DFT results

formula, case, theory, remark, result
"InGaZnO₄ (amorphous, initially bare) after O → S substitution at 6.0 nm⁻²", lateral cell area of 1.16 nm², r2SCAN+rVV10, "a rebuilt layer, which a real surface needn't reach; one patch of a glass that a learned potential made", "mean net atomic charge (Bader) before modification, surface Ga that gains 1 added S neighbours 1.93 e; average Bader charge on surface Ga atoms with 1 added S, after surface modification 1.77 e; average initial length of the Ga–O back bonds left unbroken by the modification, for surface Ga atoms that bond to 1 added S 1.868 Å; dbb(Ga–O), mean over intact back bonds, after modification, surface Ga bonded to 1 added S 1.861 Å"
α-MoO₃(010) (initially bare) at a coverage of 5.4 HF/nm², lateral cell area of 1.29 nm², r2SCAN+rVV10, "a rebuilt layer, which a real surface needn't reach; the slab may be too thin", "mean net atomic charge (Bader) before modification, surface O that gains 1 added H neighbours -1.05 e; average Bader charge on surface O atoms with 1 added H, after surface modification -1.15 e; average initial length of the O–Mo back bonds left unbroken by the modification, for surface O atoms that bond to 1 added H 1.844 Å; dbb(O–Mo), mean over intact back bonds, after modification, surface O bonded to 1 added H 1.890 Å"
α-Al₂O₃(0001) (initially bare) at a coverage of 2.9 HBr/nm², lateral cell area of 1.37 nm², r2SCAN+rVV10, -, "mean net atomic charge (Bader) before modification, surface Al that gains 1 added Br neighbours 2.55 e; average Bader charge on surface Al atoms with 1 added Br, after surface modification 2.54 e; average initial length of the Al–O back bonds left unbroken by the modification, for surface Al atoms that bond to 1 added Br 1.687 Å; dbb(Al–O), mean over intact back bonds, after modification, surface Al bonded to 1 added Br 1.787 Å"
"hydroxylated bixbyite In₂O₃(111) [3.4 bridging OH nm⁻², 0.6 OH nm⁻² → F]", lateral cell area of 1.78 nm², r2SCAN+rVV10, -, "mean net atomic charge (Bader) before modification, surface In that gains 1 added F neighbours 1.97 e; average Bader charge on surface In atoms with 1 added F, after surface modification 1.99 e; average initial length of the In–O back bonds left unbroken by the modification, for surface In atoms that bond to 1 added F 2.204 Å; dbb(In–O), mean over intact back bonds, after modification, surface In bonded to 1 added F 2.196 Å"
"Al(110) slab, initially bare, with I surface coverage of 13.3 atoms per square nanometre", lateral cell area of 0.90 nm², r2SCAN+rVV10, "a rebuilt layer, which a real surface needn't reach", "mean net atomic charge (Bader) before modification, surface Al that gains 1 added I neighbours 0.00 e; average Bader charge on surface Al atoms with 1 added I, after surface modification 0.06 e; starting mean length of the surviving Al–Al back bonds at surface Al to which 1 added I will be bonded 2.813 Å; average length of the unbroken Al–Al back bonds after surface modification, for surface Al atoms with 1 added I attached 2.753 Å"
"4H-SiC(0001), with one H on each top Si atom, after adsorbing 2.0 H per nm²", lateral cell area of 0.98 nm², r2SCAN+rVV10, "a rebuilt layer, which a real surface needn't reach; on the hexagonally stacked one of this polytype's two terraces", "mean net atomic charge (Bader) before modification, surface C that gains 1 added H neighbours -2.89 e; average Bader charge on surface C atoms with 1 added H, after surface modification -2.11 e; average initial length of the C–Si back bonds left unbroken by the modification, for surface C atoms that bond to 1 added H 1.879 Å; dbb(C–Si), mean over intact back bonds, after modification, surface C bonded to 1 added H 1.931 Å"
"HBr-covered MgO(100) (0.7 HBr/nm², initially bare)", lateral cell area of 1.41 nm², r2SCAN+rVV10, -, "mean net atomic charge (Bader) before modification, surface Mg that gains 1 added Br neighbours 1.74 e; average Bader charge on surface Mg atoms with 1 added Br, after surface modification 1.74 e; average initial length of the Mg–O back bonds left unbroken by the modification, for surface Mg atoms that bond to 1 added Br 2.095 Å; dbb(Mg–O), mean over intact back bonds, after modification, surface Mg bonded to 1 added Br 2.163 Å"
hydroxylated monoclinic HfO₂(1̄11) (2.3 terminal + 2.3 bridging OH nm⁻²) after adsorbing 3.1 HCl nm⁻², lateral cell area of 1.31 nm², r2SCAN+rVV10, "a rebuilt layer, which a real surface needn't reach", "mean net atomic charge (Bader) before modification, surface Hf that gains 1 added Cl neighbours 2.71 e; average Bader charge on surface Hf atoms with 1 added Cl, after surface modification 2.71 e; average initial length of the Hf–O back bonds left unbroken by the modification, for surface Hf atoms that bond to 1 added Cl 2.115 Å; dbb(Hf–O), mean over intact back bonds, after modification, surface Hf bonded to 1 added Cl 2.127 Å"
HF adsorbed at 2.1 nm⁻² on hydroxylated bixbyite Y₂O₃(111) bearing 3.1 bridge-bonded OH per nm², lateral cell area of 1.94 nm², r2SCAN+rVV10, -, "mean net atomic charge (Bader) before modification, surface O that gains 1 added H neighbours -1.46 e; average Bader charge on surface O atoms with 1 added H, after surface modification -1.35 e; average initial length of the O–Y back bonds left unbroken by the modification, for surface O atoms that bond to 1 added H 2.212 Å; dbb(O–Y), mean over intact back bonds, after modification, surface O bonded to 1 added H 2.494 Å"
"α-cristobalite SiO2(101) with 4.9 F per nm², after adsorbing 0.6 HF per nm²", 1.63 nm² cell, r2SCAN+rVV10, "a rebuilt layer, which a real surface needn't reach", "mean net atomic charge (Bader) before modification, surface Si that gains 1 added F neighbours 3.36 e; average Bader charge on surface Si atoms with 1 added F, after surface modification 3.37 e; average initial length of the Si–O back bonds left unbroken by the modification, for surface Si atoms that bond to 1 added F 1.614 Å; dbb(Si–O), mean over intact back bonds, after modification, surface Si bonded to 1 added F 1.608 Å"
"Ru(0001) slab, initially bare, with Br surface coverage of 15.9 atoms per square nanometre", lateral cell area of 0.76 nm², r2SCAN+rVV10, "a rebuilt layer, which a real surface needn't reach", "mean Bader charge of lifted surface Ru bonded to 6 Br from the added atoms, before modification -0.06 e; Bader charge after modification (mean), lifted surface Ru bonded to 6 added Br 0.90 e"
"HBr-covered AlN(101̄0) (9.7 HBr/nm², initially bare)", lateral cell area of 0.93 nm², r2SCAN+rVV10, "a rebuilt layer, which a real surface needn't reach", "mean net atomic charge (Bader) before modification, surface Al that gains 1 added Br neighbours 2.43 e; average Bader charge on surface Al atoms with 1 added Br, after surface modification 2.48 e; average initial length of the Al–N back bonds left unbroken by the modification, for surface Al atoms that bond to 1 added Br 1.810 Å; dbb(Al–N), mean over intact back bonds, after modification, surface Al bonded to 1 added Br 1.890 Å"
"reconstruction of the clean β-phase Ga₂O₃ (010) face, with 2.9 O removed per nm² and 2 Br put in place of each", lateral cell area of 1.37 nm², r2SCAN+rVV10, "a rebuilt layer, which a real surface needn't reach", "mean net atomic charge (Bader) before modification, surface Ga that gains 1 added Br neighbours 1.94 e; average Bader charge on surface Ga atoms with 1 added Br, after surface modification 1.87 e; average initial length of the Ga–O back bonds left unbroken by the modification, for surface Ga atoms that bond to 1 added Br 1.973 Å; dbb(Ga–O), mean over intact back bonds, after modification, surface Ga bonded to 1 added Br 1.966 Å"
"initially bare Mo(110), after adsorbing 3.6 Br per nm²", 0.84 nm² cell, r2SCAN+rVV10, -, "mean net atomic charge (Bader) before modification, surface Mo that gains 1 added Br neighbours -0.07 e; average Bader charge on surface Mo atoms with 1 added Br, after surface modification 0.10 e; starting mean length of the surviving Mo–Mo back bonds at surface Mo to which 1 added Br will be bonded 2.695 Å; average length of the unbroken Mo–Mo back bonds after surface modification, for surface Mo atoms with 1 added Br attached 2.709 Å"
"initially bare monoclinic ZrO2(-111), after adsorbing 5.3 HF per nm²", 1.33 nm² cell, r2SCAN+rVV10, "a rebuilt layer, which a real surface needn't reach", "mean Bader charge of lifted surface O bonded to 2 H from the added atoms, before modification -1.32 e; Bader charge after modification (mean), lifted surface O bonded to 2 added H -1.26 e; mean intact O–Zr back-bond length prior to modification for a raised surface O atom that binds 2 added H 2.174 Å; mean d(O–Zr) of intact back bonds after modification (lifted surface O bearing 2 added H) 2.277 Å"
rearranged surface-fluorinated rutile TiO₂(110) slab (terminal F_t and bridging F_br) with HF adsorbed at an areal density of 3.5 nm⁻², lateral cell area of 1.15 nm², r2SCAN+rVV10, "a rebuilt layer, which a real surface needn't reach; sensitive to the slab's thickness", "mean Bader charge of lifted surface O bonded to 3 H from the added atoms, before modification -1.03 e; Bader charge after modification (mean), lifted surface O bonded to 3 added H -1.21 e"
"Si0.5Ge0.5(100)-(2×1), with one H on each dimer atom, after adsorbing 4.9 HCl per nm²", 1.23 nm² cell, r2SCAN+rVV10, "a rebuilt layer, which a real surface needn't reach; one random arrangement of the alloy", "mean net atomic charge (Bader) before modification, surface Si that gains 1 added H neighbours 0.40 e; average Bader charge on surface Si atoms with 1 added H, after surface modification 1.13 e; mean bond distance ⟨r⟩ before surface treatment for the surviving backbonds to Ge and Si of a surface Si atom to which the treatment attaches 1 H 2.385 Å; bond distance averaged over the intact back bonds from surface Si carrying 1 added H to its Ge and Si neighbors, after modification 2.362 Å"
"Ir(111), with a quarter layer of O in fcc hollows (2×2), after adsorbing 11.8 Cl per nm²", lateral cell area of 1.02 nm², r2SCAN+rVV10, "a rebuilt layer, which a real surface needn't reach; r2SCAN+rVV10's magnetism here may be an artefact", "mean net atomic charge (Bader) before modification, surface Ir that gains 1 added Cl neighbours 0.15 e; average Bader charge on surface Ir atoms with 1 added Cl, after surface modification 0.27 e; mean length of the intact back bonds to Ir, O before the modification (surface Ir bonded to 1 Cl of the added atoms) 2.687 Å; mean length of the intact back bonds to Ir, O after the modification (surface Ir bonded to 1 Cl of the added atoms) 2.665 Å"
"Pt(111) slab, initially bare, with H surface coverage of 5.0 atoms per square nanometre", lateral cell area of 0.80 nm², r2SCAN+rVV10, r2SCAN+rVV10's magnetism here may be an artefact, "mean net atomic charge (Bader) before modification, surface Pt that gains 1 added H neighbours -0.05 e; average Bader charge on surface Pt atoms with 1 added H, after surface modification -0.02 e; starting mean length of the surviving Pt–Pt back bonds at surface Pt to which 1 added H will be bonded 2.782 Å; average length of the unbroken Pt–Pt back bonds after surface modification, for surface Pt atoms with 1 added H attached 2.800 Å"
"hydroxylated rutile SnO2(110), with 4.7 terminal OH and 4.7 bridging OH per nm², after adsorbing 6.2 HF per nm²", lateral cell area of 1.29 nm², r2SCAN+rVV10, sensitive to the slab's thickness, "mean net atomic charge (Bader) before modification, surface O that gains 1 added H neighbours -1.24 e; average Bader charge on surface O atoms with 1 added H, after surface modification -1.25 e"
"initially bare β-Si3N4(10-10), after adsorbing 6.0 Cl per nm²", 1.32 nm² cell, r2SCAN+rVV10, "a rebuilt layer, which a real surface needn't reach", "mean net atomic charge (Bader) before modification, surface Si that gains 1 added Cl neighbours 3.12 e; average Bader charge on surface Si atoms with 1 added Cl, after surface modification 3.17 e; average initial length of the Si–N back bonds left unbroken by the modification, for surface Si atoms that bond to 1 added Cl 1.666 Å; dbb(Si–N), mean over intact back bonds, after modification, surface Si bonded to 1 added Cl 1.734 Å"
"Cu(110) slab, initially bare, with Br surface coverage of 11.2 atoms per square nanometre", lateral cell area of 0.72 nm², r2SCAN+rVV10, "a rebuilt layer, which a real surface needn't reach", "mean net atomic charge (Bader) before modification, surface Cu that gains 1 added Br neighbours -0.01 e; average Bader charge on surface Cu atoms with 1 added Br, after surface modification 0.13 e; starting mean length of the surviving Cu–Cu back bonds at surface Cu to which 1 added Br will be bonded 2.511 Å; average length of the unbroken Cu–Cu back bonds after surface modification, for surface Cu atoms with 1 added Br attached 2.514 Å"
"F adsorbed on clean InP(110), coverage 12.2 nm⁻²", lateral cell area of 1.47 nm², r2SCAN+rVV10, "a rebuilt layer, which a real surface needn't reach", "mean net atomic charge (Bader) before modification, surface In that gains 2 added F neighbours 0.90 e; average Bader charge on surface In atoms with 2 added F, after surface modification 1.36 e; average initial length of the In–P back bonds left unbroken by the modification, for surface In atoms that bond to 2 added F 2.544 Å; dbb(In–P), mean over intact back bonds, after modification, surface In bonded to 2 added F 2.546 Å"
"monolayer MoS2, after adsorbing 2.9 F per nm²", 1.40 nm² cell, r2SCAN+rVV10, "a rebuilt layer, which a real surface needn't reach; its electronic state is in doubt", "mean net atomic charge (Bader) before modification, surface Mo that gains 1 added F neighbours 1.33 e; average Bader charge on surface Mo atoms with 1 added F, after surface modification 1.51 e; average initial length of the Mo–S back bonds left unbroken by the modification, for surface Mo atoms that bond to 1 added F 2.403 Å; dbb(Mo–S), mean over intact back bonds, after modification, surface Mo bonded to 1 added F 2.387 Å"
"initially bare NiSi(010), in the setting Pnma, whose b is the shortest axis, after adsorbing 10.6 Br per nm²", 1.13 nm² cell, r2SCAN+rVV10, "a rebuilt layer, which a real surface needn't reach; the starting surface has a lower form", "mean Bader charge of lifted surface Si bonded to 3 Br from the added atoms, before modification 0.30 e; Bader charge after modification (mean), lifted surface Si bonded to 3 added Br 1.90 e; mean intact Si–Ni back-bond length prior to modification for a raised surface Si atom that binds 3 added Br 2.333 Å; mean d(Si–Ni) of intact back bonds after modification (lifted surface Si bearing 3 added Br) 2.181 Å"
initially clean Ge(100)-p(2×2) with buckled dimers after adsorption of 4.7 HF molecules per nm², lateral cell area of 1.28 nm², r2SCAN+rVV10, "a rebuilt layer, which a real surface needn't reach", "mean net atomic charge (Bader) before modification, surface Ge that gains 1 added H neighbours 0.07 e; average Bader charge on surface Ge atoms with 1 added H, after surface modification 0.34 e; starting mean length of the surviving Ge–Ge back bonds at surface Ge to which 1 added H will be bonded 2.499 Å; average length of the unbroken Ge–Ge back bonds after surface modification, for surface Ge atoms with 1 added H attached 2.455 Å"
initially bare wurtzite ZnO(101̄0) after substituting 2 Cl for each of 1.5 O per nm², lateral cell area of 1.34 nm², r2SCAN+rVV10, -, "mean net atomic charge (Bader) before modification, surface Zn that gains 1 added Cl neighbours 1.27 e; average Bader charge on surface Zn atoms with 1 added Cl, after surface modification 1.26 e; average initial length of the Zn–O back bonds left unbroken by the modification, for surface Zn atoms that bond to 1 added Cl 1.932 Å; dbb(Zn–O), mean over intact back bonds, after modification, surface Zn bonded to 1 added Cl 1.970 Å"
"hydroxylated (0001) face of hexagonal-phase La₂O₃ in a rearranged configuration with OH, after exchanging 0.8 OH per square nanometer for chlorine", lateral cell area of 1.20 nm², r2SCAN+rVV10, -, "mean net atomic charge (Bader) before modification, surface La that gains 1 added Cl neighbours 2.17 e; average Bader charge on surface La atoms with 1 added Cl, after surface modification 2.14 e; average initial length of the La–O back bonds left unbroken by the modification, for surface La atoms that bond to 1 added Cl 2.511 Å; dbb(La–O), mean over intact back bonds, after modification, surface La bonded to 1 added Cl 2.489 Å"
"initially bare NiAl(110), after adsorbing 13.0 N per nm²", 0.92 nm² cell, r2SCAN+rVV10, "a rebuilt layer, which a real surface needn't reach", "mean net atomic charge (Bader) before modification, surface Al that gains 3 added N neighbours 1.51 e; average Bader charge on surface Al atoms with 3 added N, after surface modification 2.40 e; average initial length of the Al–Ni back bonds left unbroken by the modification, for surface Al atoms that bond to 3 added N 2.521 Å; dbb(Al–Ni), mean over intact back bonds, after modification, surface Al bonded to 3 added N 2.779 Å"
"H adsorbed on clean RuAl(110), coverage 16.0 nm⁻²", lateral cell area of 1.00 nm², r2SCAN+rVV10, r2SCAN+rVV10's magnetism here may be an artefact, "mean net atomic charge (Bader) before modification, surface Ru that gains 3 added H neighbours -1.83 e; average Bader charge on surface Ru atoms with 3 added H, after surface modification -1.26 e; average initial length of the Ru–Al back bonds left unbroken by the modification, for surface Ru atoms that bond to 3 added H 2.577 Å; dbb(Ru–Al), mean over intact back bonds, after modification, surface Ru bonded to 3 added H 2.599 Å"
"(0001) surface of GaN, three quarters of its topmost gallium atoms capped by OH and the remainder by H₂O, following adsorption of 3.8 HF per square nanometer", lateral cell area of 1.05 nm², r2SCAN+rVV10, "a rebuilt layer, which a real surface needn't reach; the polar slab has an unscreened field; the starting surface has a lower form", "mean Bader charge of lifted surface Ga bonded to 3 F from the added atoms, before modification 1.74 e; Bader charge after modification (mean), lifted surface Ga bonded to 3 added F 2.11 e"